[r²SCAN on r²SCAN+rVV10 geometries] hydroxyl-covered hexagonal La2O3(0001) bearing 10.0 OH groups per square nanometer, C atom (bonded to H and 2 O, and to O of the surface) of intact adsorbed HCOOH, adsorbate coverage of 0.83 per nm² (remark: one of several forms of this termination; the surface is metastable, as it has a lower form; at best metastable, as a reacted form is lower; a bond of the surface opens): Bader charge of C (ground state) = 1.61 e
[DFT-r2SCAN] amorphous InGaZnO_x (In/Ga/Zn molar ratio 3/2/1), O atom (bonded to 2 In, 1 Ga and 1 Zn; to 3 In and 1 Zn without the defect; 3.40 Å from the defect) at an O vacancy holding two H (charge +2; as one H on metal and a hydroxyl; the missing O was bonded to 3 In and 1 Ga; nearest metals In at 2.1 Å, In at 2.2 Å, Ga at 2.4 Å, In at 2.4 Å and Ga at 3.7 Å) (remark: not checked against measurements; a learned potential made the glass; without the cell's charged background, about 0.2 eV higher per unit of positive charge; with the core hole its sign may differ): initial-state O 1s binding-energy shift (relative to its element's mean in the defect-free film) = 0.17 eV, initial-state O 1s binding-energy shift (relative to the same atom without the defect) = 0.36 eV
[r²SCAN+rVV10//rev-vdW-DF2] Ru(CH3C(CH)C(CH2)CH3)(CO)3 adsorbate on the (Al,Ru)-terminated RuAl(110) slab (remark: the same calculation in rev-vdW-DF2 missed its lab check; the slab's lower magnetic state isn't used): formation energy (against Ru(s), CH4(g), H2O(g) and H2(g)) = 8.73 eV
[DFT-r2SCAN] amorphous In-Ga-Zn oxide (In:Ga:Zn = 5:1:3), Zn atom (bonded to 4 O; 3.04 Å from the defect) at interstitial H (charge +1; as a hydroxyl; nearest metals Zn at 2.3 Å, Zn at 2.4 Å, Zn at 2.6 Å, In at 2.8 Å and Zn at 3.0 Å) (remark: such values missed their lab check; a learned potential made the glass; the sign means little, as η is near 1): quadrupole coupling C_Q of ⁶⁷Zn = -13.5 MHz, field-gradient asymmetry η = 0.91
[DD-PBE0 on HSE06 geometries] beta-gallium oxide, pair made of a beryllium dopant on a gallium site and an indium dopant on a gallium site, charge +1, spin 1, on the Ga site with 4 O at a mean 1.84 Å and the Ga site with 6 O at a mean 2.00 Å, about C1 symmetry, nucleus: Ga with 6 O at 1.91 to 2.11 Å, 4.19 Å from the atom with the most spin (remark: the sign means little, as η is near 1): quadrupole coupling eQVzz/h of ⁶⁹Ga = 16.0 MHz
[ωB97M-V//r²SCAN+rVV10] clean GaAs(111)A-(2×2) surface, reaction Al(CH3)3(g) → Al(CH3)2* + CH3* (dissociative adsorption; Al(CH3)2 goes to the As atom and CH3 to the Ga atom) at two bonded surface atoms (bare Ga and bare As), in-plane supercell area 1.66 nm² (remark: r2SCAN+rVV10 missed its lab check on barriers): activation barrier (from the adsorbed state) = 0.07 eV, transition-state energy (relative to the separated reactants) = -0.79 eV, reverse barrier = 0.55 eV, overall barrier (largest rise from any state to a later one) = 0.07 eV
[r²SCAN ΔSCF on r²SCAN+rVV10 geometries] bare (001) surface of monoclinic HfO2, C atom (in CH3; bonded to 3 H, and to 2 Hf of the surface) of reacted AlMe2(OiPr) (split into C4H10AlO (on Hf and O) and CH3 (on Hf)), adsorbate coverage of 0.95 per nm² (remark: its lab check passed, but had no case like this; the surface is metastable, as it has a lower form; other products may be lower): core-level C 1s binding energy (from the vacuum level of the adsorbate-free surface, calibrated to one measured line) = 288.71 eV
[harmonic transition-state theory on RPBE//rev-vdW-DF2] reaction Mo(CH2CHCH2)Cp(CO)2* → Mo(CH2CHCH2)(CO)2* + (Cp)* on Mo(111) (remark: the barrier may be far too high, as the path may not begin at the reactant's lowest pose; only an estimate, as no saddle converged): log10 of the forward rate constant in s⁻¹ (200 °C) = 0.4, log10 of the forward rate constant in s⁻¹ (300 °C) = 2.8, log10 of the forward rate constant in s⁻¹ (400 °C) = 4.5, log10 of the backward rate constant in s⁻¹ (300 °C, per site at unit coverages) = -8.1, log10 of the reaction probability per collision from the gas (300 °C) = 0.0
[PBEsol + non-self-consistent spin-orbit coupling on rescaled r²SCAN geometries] Pt2Al3 (space group P-3m1), free-standing (0001) nanofilm (thickness 2.08 nm), 20 atomic planes, Al termination top and bottom, bulk-truncated d12(Al–Pt) = 0.97 Å, 300 K, I ∥ [11-20] (remark: not checked against measurements): ballistic conductance per width = 12.5 G₀/nm, ballistic conductance per cross-sectional area = 0.468 ×10¹⁵ S/m², ratio to the bulk's ballistic conductance per area = 0.979, ratio to the bulk's conductivity (at the same constant relaxation time) = 0.928
[DFT-r2SCAN] Cd-substituted BAs (F-43m, B-site dopant fraction 3.12%, dopant concentration 1.1×10²¹ cm⁻³), periodic neutral impurities, r2SCAN lattice of the undoped host, spin-orbit coupling neglected (remark: not checked against measurements): Fermi level below the valence band edge (undoped host with as many holes in rigid bands) = 0.391 eV, density of states at the Fermi level (undoped host with as many holes in rigid bands) = 4.7e+21 per eV per cm³
[PW6B95-D3(BJ)//ωB97X-D3(BJ)] reactant complex of the gas-phase abstraction Rh(Me-amd)(CO)2 + NH2 → Rh(CH3NC(CH2)NCH3)(CO)2 + NH3, doublet; Me-amd: N,N'-dimethylacetamidinate (remark: not checked against measurements): enthalpy at 298 K relative to the separated reactants = -15.2 kJ/mol
[RPBE//rev-vdW-DF2] decomposition of adsorbed SiHCl3 to adsorbed SiHCl2 and adsorbed Cl on silicon-terminated NbSi2(10-12) with 13.7 preadsorbed silicon atoms per square nanometer, slab cell with a surface area of 1.53 nm² (remark: the layer has a lower arrangement that the search missed; the reactant is unbound in this method, so this means little): activation barrier from the adsorbed reactant = 1.06 eV
[ωB97M-V//ωB97X-D3(BJ)] formation of V(BCl2O)Cl4 from VOCl3 and BCl3 via gas-phase addition (remark: not checked against measurements): transition-state enthalpy at 298 K (relative to the separated reactants, singlet path, step 1 of 2) = 67.1 kJ/mol
[DD-PBE0 on HSE06 geometries] α-gallium nitride, molybdenum at an interstitial site, charge +1, spin 1/2, about C3v symmetry, nucleus: Ga with 4 N at 1.82 to 2.20 Å and 1 Mo at 2.30 Å, 2.3 Å from the atom with the most spin, mean of 3 alike: quadrupole coupling eQVzz/h of ⁶⁹Ga = -80.9 MHz, net spin on the atom (in its Voronoi cell) = 0.004 electrons
[DFT-HSE06] interstitial O near the interface of amorphous Al2O3 on bixbyite In2O3(001), 2.7 Å into the amorphous Al2O3 from interface 2, bonded to 1 Al + 1 In + 1 O at charge +2, bonded to 3 Al at charge -2 (remark: one site in one model; the defect moves or rebonds away from this site; its depth differs with its charge): net spin moment (charge state -1) = 1 μB, length of the O atom's shortest bond, to Al (charge state -1) = 1.793 Å, intrinsic atomic orbital (IAO) charge of the O atom (charge state -1) = -0.70 e, largest Hirshfeld spin of one atom, on O (charge state -1) = 0.48 μB
[PBE0-D4//rev-vdW-DF2] gaseous AgC17H34O2P in the saturated vapor over solid Ag2(thd)2(PEt3)2, molecular crystal, space group P-1, 2 formula units per primitive cell (remark: the same calculation in rev-vdW-DF2 missed its lab check on differences between like compounds; melting and decomposition are ignored; this method overstates metal-organics' vapor pressures, on average over tenfold; a very soft mode may overstate the entropy and pressure): mole fraction (at the temperature where the vapor pressure is 1 Torr) = 1
[DFT-PBEsol] α-quartz germanium dioxide (space group P3_121), interstitial magnesium (Mg_i) diffusion, path: the lowest for long-range travel along one line, charge +2 (remark: a rival form or path lies close; not checked against measurements): lowest principal value of the saddle's elastic dipole less the ground state's orientation average (positive if it expands the crystal) = -3.1 eV, middle principal value of the saddle's elastic dipole less the ground state's orientation average (positive if it expands the crystal) = -1.8 eV, highest principal value of the saddle's elastic dipole less the ground state's orientation average (positive if it expands the crystal) = 4.6 eV
[HSE06 on r²SCAN geometries] a-InZnO (In:Zn = 2:1), O atom (bonded to 2 In and 2 Zn; 3.99 Å from the defect) at interstitial H (charge -1; as a hydroxyl; nearest metals Zn at 2.4 Å, Zn at 2.6 Å, In at 2.7 Å, In at 2.8 Å and In at 2.8 Å) (remark: such values missed their lab check; a learned potential made the glass; it may ionize in a larger cell; metals trap two of the electrons, and in HSE06 such forms are almost never as stable as charge +1; the sign means little, as η is near 1): quadrupole coupling C_Q of ¹⁷O = -2.33 MHz
[rev-vdW-DF2//r²SCAN+rVV10] HF-dosed-and-adsorbed Ge(100)(2×1)-H (one H atop each dimer atom, 0.8 HF taken up per nm²), 1.28 nm² slab cell (remark: a rebuilt layer, which a real surface needn't reach; r2SCAN+rVV10 missed its lab check on level shifts): shift of the vacuum level from the unmodified surface (against the potential deep in the slab) = 0.27 eV
[r²SCAN+rVV10] α-Al2O3(0001) bearing 15.3 bridging OH per nm² (hydroxylated), reaction O-AlMe(OiPr)* + O → O-AlMe(OCMe2)* + OH (hydrogen abstraction by a radical; following O-H* + AlMe2(OiPr) → O-AlMe(OiPr)* + CH4; the grafted Al is bonded to one O and one OH of the surface), A_cell = 1.37 nm² (remark: not checked against measurements; other bonds change too): reaction energy (from the separated reactants to the separated products) = -0.65 eV
[r²SCAN+rVV10] zero-bias junction of FE Hf0.5Zr0.5O2(001) (Pca2_1) with Ti-terminated TiN(111) on both sides, 8 cation planes thick, ordered alloy, rock-salt TiN strained to fit the film, single domain, polarization counted from cubic fluorite, with Ge in place of all the outermost cations at its top interface, polarized away from the top interface, at the interface that the polarization points toward (remark: not checked against measurements; an interface reacted; the film became distorted at an interface; the film reconstructed here): areal density of contacts from the film's Zr to the electrode's Ti = 13.9 per nm², shortest length of contacts from the film's Zr to the electrode's Ti = 2.92 Å, mean length of contacts from the film's Zr to the electrode's Ti = 3.40 Å
[DFT-r2SCAN] ZB indium phosphide, pair made of a carbon dopant on a phosphorus site and a carbon dopant on a phosphorus site, charge +2, Cs symmetry, local vibrational mode: the 3rd highest of 5, in a phonon gap (remark: less sure, as it changed much with one k-point): share of the mode's kinetic energy (on the other of the defect's two C) = 0.70, share of the mode's kinetic energy (on one of the defect's two C) = 0.18, share of the mode's kinetic energy (on an In 2.30 Å from the defect's C) = 0.02, angle of the motion from a ⟨100⟩ direction (for the other of the defect's two C) = 20 degrees
[r²SCAN+rVV10//rev-vdW-DF2] dissociation of adsorbed CH3CNC(CH2)CH2 into adsorbed CH2C(CH2)NCCH2 and H on the Co/Si-terminated CoSi2(110) surface (remark: not checked against measurements; the surface itself rearranges): reaction energy (each species adsorbed separately) = 0.06 eV
[PBEsol on r²SCAN geometries] an extra Co atom in amorphous Y2Si2O7, charge +1, Fermi level at mid-gap, mean over cells' lowest sites (remark: not checked against measurements; a learned potential made the glass): solution energy (against bulk Co) = 2.31 eV, solution energy (against a free Co atom) = -3.51 eV
[DFT-r2SCAN] C-substituted BP (F-43m, B-site dopant fraction 6.25%, dopant concentration 2.7×10²¹ cm⁻³), neutral dopants in a periodic supercell, lattice constants fixed at the undoped r2SCAN values, -43m site symmetry (remark: not checked against measurements): mean nearest-neighbor distance of C = 1.940 Å, displacement of C from the lattice site = 0.00 Å, mean nearest-neighbor distance of the replaced atom in the undoped host = 1.964 Å
[HSE06-D3(BJ)//r²SCAN+rVV10] hydroxylated α-cristobalite SiO2(101) with 4.9 single silanols per nm², reaction O-Co(C5H5)* + NH3 → O-Co(NH2)* + CpH (co-reactant's ligand exchange; following O-H* + CoCp2 → O-Co(C5H5)* + CpH; the grafted Co is bonded to one O and one OH of the surface), in-plane supercell area 1.63 nm² (remark: r2SCAN+rVV10 missed its lab check on barriers; a spin crossing wasn't calculated; the reference surface isn't in its lowest form): activation barrier (from the adsorbed state) = 1.93 eV, reverse barrier (from the adsorbed products) = 0.35 eV, overall barrier (largest rise from any state to a later one, desorption included) = 2.14 eV
[r²SCAN+rVV10] lead adatom on rhodium (100) (remark: this method missed its lab check on barriers; the program warned about an electronic state): hopping diffusion barrier in the easiest direction = 0.550 eV
[r²SCAN with a full core hole] a-GaZnO (Ga:Zn = 1:2), O atom (neighbours Zn at 1.90 Å (which has 4 O), Zn at 1.93 Å (4 O), Zn at 1.98 Å (4 O), Zn at 2.08 Å (4 O)), defect-free, quenched sample 7, rearranged to a lower-energy structure, broadened by 1 eV, energy axis aligned to the experimental ZnO peak (remark: such values missed their lab check; a learned potential made the glass): onset of the O K-edge absorption (where the cross-section reaches 0.25 Mb) = 531.99 eV, centroid of the O K-edge absorption (over 528 to 548 eV) = 538.88 eV, peak energy of the O K-edge absorption (1st of 4 peaks) = 534.5 eV, peak energy of the O K-edge absorption (2nd of 4 peaks) = 536.8 eV, peak energy of the O K-edge absorption (3rd of 4 peaks) = 544.4 eV, peak energy of the O K-edge absorption (4th of 4 peaks) = 547.0 eV
[HSE06-D3(BJ)//r²SCAN+rVV10] pristine monoclinic ZrO2(001), etch step PF3(g) → F (on 2 Zr) + PF2 (on 1 O and 1 Zr), with the surface's Zr-O parted (PF3 breaking its P-F bond), 1.07 nm² slab cell (remark: not checked against measurements; the surface is metastable, as it has a lower form): adsorption energy before reaction (negative if bound) = -0.75 eV, reaction energy (from the separated reactants to the product) = -3.21 eV
[r²SCAN+rVV10] isolated Co adatom on Ru(0001) whose top layer contains Mo at a fraction of 1/4 (remark: the added element's arrangement is assumed): distance to the nearest Ru atom (at its lowest site) = 2.42 Å, height above the clean surface's outermost atom (at its lowest site) = 1.82 Å, Bader charge (at its lowest site) = 0.20 e, magnitude of its Hirshfeld spin moment (at its lowest site) = 2.29 μB
[DFT-r2SCAN] a-InGaO (In:Ga = 2:1), O atom (bonded to 3 In and 1 Ga; 3.66 Å from the defect) at an O vacancy (charge +2; the missing O was bonded to 4 In; nearest metals In at 2.2 Å, In at 2.4 Å, In at 2.6 Å, In at 2.7 Å and In at 3.5 Å) (remark: not checked against measurements; a learned potential made the glass; without the cell's charged background, about 0.2 eV higher per unit of positive charge; with the core hole its sign may differ): initial-state O 1s binding-energy shift (relative to its element's mean in the defect-free film) = 0.53 eV, initial-state O 1s binding-energy shift (relative to the same atom without the defect) = 0.16 eV
[rev-vdW-DF2] SiH3N(CH3)2 adsorbate on Ni/Si-terminated NiSi(111) with a preadsorbed Me-amd density of 1.9 nm⁻², 1.54 nm² cell, Me-amd: N,N'-dimethylacetamidinate (remark: the layer rearranges into a higher form than its reference, and a lower one may exist; an adsorbed state may be short-lived; the search may have missed a lower arrangement of the layer): longest Si-H bond length within the adsorbate = 1.72 Å